Ba2GaAsP (100) (Pmmn), 4.3 Å film
functional: SevenNet-0 (machine-learned potential)
surface energy γ: 0.34 J/m2

In6PSb5 (100) (C2), 20.4 Å film
functional: r²SCAN
electron affinity: 4.21 eV

Mg6InAl (P4/mmm)
functional: sX-LDA
density of electronic states g(E) within roughly 0.4 eV on either side of the Fermi level: 0.383 states/eV per atom

InGaN2 (Pc), neutral point defect H_i, 32-atom cell, from the pure elements
functional: r²SCAN
formation energy E_f: 1.59 eV

In2CuMnS4 (I-42m), neutral point defect V_S, 32-atom cell
functional: DFT-LDA
density of electronic states g(E) within roughly 0.4 eV on either side of the Fermi level: 0.206 states/eV per atom
spin polarisation of the electronic states near the Fermi level: -16.25 %
M_tot per cell: 18.14 μ_B
highest spin moment of any atom: 4.563 μ_B

Mg2ZrTiNi4Bi4 (I-4)
functional: r²SCAN
directional harmonic mean hole mass ⟨1/mh*⟩⁻¹: 0.388 m_0
ΔH_mix relative to MgZrNi2Bi2 (I-42d) and MgTiNi2Bi2 (I-42d): 3.278 meV/atom

Zr10Si7 (P-31m), point defect W_Zr (site 1 of 3), 1 in 30
functional: r²SCAN
density of electronic states g(E) within roughly 0.4 eV on either side of the Fermi level: 0.508 states/eV per atom

Zn2Ge3O8, (100) film, about 10 Å thick (on the ordered crystal's own axes), with Cu for the outermost Zn
functional: r²SCAN
computed bandgap: 0.58 eV

LaZrAs (100) (P4/nmm), 10.4 Å film
functional: GGA-PBEsol
density of electronic states g(E) within roughly 0.2 eV on either side of the Fermi level: 1.053 states/eV per atom

MoSeTe, point defect Bi_Te in a sheet, 1 in 12
functional: GGA-PBEsol
remark: doubtful
M_tot per cell: 0.500 μ_B
highest spin moment of any atom: 0.087 μ_B

Ag2Sb2SeS5 (Cm)
functional: r²SCAN+D3(BJ)
remark: doubtful: it includes the strain energy of another functional's geometry
formation energy from the elements: -0.17 eV per atom

Ga3AlSiO8 (Cm), S substituting for O (site 2 of 8), 1 in 16
functional: r²SCAN
substitution energy: 4.68 eV

Ca3YPt4 (I4/mmm), neutral point defect V_Pt, 32-atom cell, from the pure elements
functional: r²SCAN
formation energy E_f: 1.61 eV

RbCaCl3 (100) (I4/mcm), 3.7 Å film
functional: r²SCAN
ionization potential: 6.98 eV

LaPtGa2Ge (Fmm2)
functional: SevenNet-l3i5 (machine-learned potential)
ΔH_mix relative to LaPtGa3 (I4mm) and LaPtGe3 (I4mm): -30.31 meV/atom

Co7Pd4Ni3 (P3m1)
functional: GGA-PBEsol
compression modulus: 222 GPa

HfTaB4 (P6/mmm)
functional: DFT-LDA
remark: doubtful: it includes the strain energy of another functional's geometry
formation energy from the elements: -0.91 eV per atom

Pt11Al5 (P2/m), neutral point defect V_Pt (site 1 of 7), 32-atom cell
functional: r²SCAN
density of electronic states g(E) within roughly 0.4 eV on either side of the Fermi level: 0.342 states/eV per atom

LiC12 (P6/mmm), two-dimensional (2D) nanosheet, 2 layers
functional: rev-vdW-DF2
remark: doubtful
E_vac − EF: 3.54 eV

Sc4AgZn (P4/mmm)
functional: GGA-PBEsol
density of electronic states g(E) within roughly 0.2 eV on either side of the Fermi level: 1.673 states/eV per atom
G_VRH: 32.61 GPa
VRH Young's modulus: 84.79 GPa
elastic tensor component C11: 99.45 GPa
elastic tensor component C12: 48.36 GPa
elastic tensor component C13: 61.89 GPa

NbPt2 (110) (I4/mmm), 11.9 Å film
functional: TASK
density of electronic states g(E) within roughly 0.2 eV on either side of the Fermi level: 0.448 states/eV per atom

YGaF6 (001) (Fm-3m), 4.1 Å film
functional: HSE
ionization potential: 9.72 eV

Mg2La3In4 (C2/m), neutral point defect Mg_In (3-fold site), 36-atom cell, from the pure elements
functional: GGA-PBEsol
formation energy E_f: 0.92 eV

Hf6TiN7 (I4/mmm)
functional: MACE-MPA-0 (machine-learned potential)
compression modulus: 280 GPa